First-principles data

Compound	Case	Theory	Remark	Result
O interstitial defect near the Al$_{2}$O$_{3}$–GaN(0001) interface	3.8 Å into the amorphous Al2O3 from interface 1, the Ga face, (0001), of GaN against Al2O3, bonded to 2 Al + 1 Ga at charge 0, bonded to 2 Al + 1 Ga at charge -2	hybrid DFT (HSE06)	one site in one model; a metastable level; includes a wider rearrangement of the stack; the defect moves or rebonds away from this site; this method missed its lab check; includes rebonding	vertical level above valence band of GaN (charge -1 to -2) 3.20 eV; relaxation energy after the vertical transition (charge -1 to -2) 2.63 eV; mass-weighted displacement ΔQ between the charge states (-1/-2) 8.4 amu^½ Å
N vacancy near the heterointerface of Al$_{0.5}$Ga$_{0.5}$N grown pseudomorphically on GaN(0001)	6.1 Å deep in GaN from interface 2, the N-polar (000$\bar{1}$) face of GaN in contact with Al$_{0.5}$Ga$_{0.5}$N, 4-fold Ga coordinated	hybrid DFT (HSE06)	one site in one model; this method missed its lab check	vertical level above valence band of GaN (charge +1 to 0) 3.73 eV; relaxation energy after the vertical transition (charge +1 to 0) 0.63 eV; vertical level above valence band of GaN (charge 0 to +1) 2.29 eV; relaxation energy after the vertical transition (charge 0 to +1) 0.81 eV; mass-weighted displacement ΔQ between the charge states (+1/0) 3.2 amu^½ Å
V_Ga near the interface of pseudomorphic Al$_{0.25}$Ga$_{0.75}$N on GaN(0001)	d = 4.2 Å from interface 2 into GaN, (000$\bar{1}$) N-face of GaN abutting Al$_{0.25}$Ga$_{0.75}$N, NN: 4 N	hybrid DFT (HSE06)	one site in one model; a metastable level; the defect moves or rebonds away from this site; includes a wider rearrangement of the stack; this method missed its lab check; includes rebonding	vertical level above valence band of GaN (charge +3 to +2) 2.06 eV; relaxation energy after the vertical transition (charge +3 to +2) 1.16 eV; vertical level above valence band of GaN (charge +2 to +3) -0.21 eV; relaxation energy after the vertical transition (charge +2 to +3) 1.11 eV; mass-weighted displacement ΔQ between the charge states (+3/+2) 13.8 amu^½ Å
N vacancy near the interface of Si$_{3}$N$_{4}$ deposited on the polar faces of GaN	in GaN, 0.8 Å from interface 2 (GaN (000$\bar{1}$), N face, against Si$_{3}$N$_{4}$), 3 Ga + 1 Si neighbours	hybrid DFT (HSE06)	one site in one model; one charge is only metastable; not converged with the cell's size; this method missed its lab check; includes rebonding	vertical level above valence band of GaN (charge -2 to -3) 4.03 eV; relaxation energy after the vertical transition (charge -2 to -3) 0.70 eV; vertical level above valence band of GaN (charge -3 to -2) 2.58 eV; relaxation energy after the vertical transition (charge -3 to -2) 0.75 eV; mass-weighted displacement ΔQ between the charge states (-2/-3) 3.9 amu^½ Å
vacancy on the Ga site near the interface of HfO$_{2}$ and GaN (0001)	d = 4.2 Å from interface 2 into GaN, (000$\bar{1}$) N-face of GaN abutting HfO$_{2}$, NN: 4 N	hybrid DFT (HSE06)	one site in one model; a metastable level; the defect moves or rebonds away from this site; this method missed its lab check; includes rebonding	vertical level above valence band of GaN (charge +2 to +1) 2.89 eV; relaxation energy after the vertical transition (charge +2 to +1) 1.41 eV; vertical level above valence band of GaN (charge +1 to +2) 0.20 eV; relaxation energy after the vertical transition (charge +1 to +2) 1.29 eV; mass-weighted displacement ΔQ between the charge states (+2/+1) 19.1 amu^½ Å